amorphous SiO2 with a surface OH density of 4.1 nm⁻², band of the bend of OH bonded to Si (mixed with the motion of the slab's own bonds; Si-O stretch of OH bonded to Si; the 2nd highest in wavenumber of 3 such; one mode per cell) at the reacting site before the step O-H* + SiMe2(NMe2)2 → O-SiMe(NMe2)2* + CH4, 1.5 nm² supercell
functional: r2SCAN+rVV10
remark: one small patch, and a learned potential made the glass; less sure, as it couples to atoms that were held
share of the named motion in the band: 59 %

uncovered (111) face of rhodium, band of the rock of CH3 bonded to N (the highest in wavenumber of 3 such; one mode per cell) at the reacting site after the step SiMe3(NMe2) → SiMe3* + NMe2*, 1.0 nm² supercell
functional: r2SCAN+rVV10
remark: the product may have lower forms
share of the named motion in the band: 75 %